Q: What does DFT-HSE06 give for the (11-20) surface of ZnAlAsS (R3m) (5.9 Å film)?
A: The theoretical band gap is 1.88 eV.

Task: estimate the DFT-HSE06 result for a (100)-oriented tetragonal La₂Ni₂Sn surface (P4/mbm, no. 127) (d_slab = 3.7 Å).
Answer: theoretical band gap 0.00 eV